| Compound | Symmetry | Method | Lattice contribution to the thermal conductivity at room temperature, maximized over direction (Boltzmann equation, r2SCAN functional) [W/m-K] |
|---|---|---|---|
| ScVO2(SeO3)2 | P21/c, no. 14 | r2SCAN | 1.82 |
| FeSi4P4 | P1, no. 1 | r2SCAN | 48.70 |